First-principles data

LiScSi2O6 in P21/c by DD-r²SCANH => offset of the lowest direct gap above the band gap computed with DD-r²SCANH 0.15 eV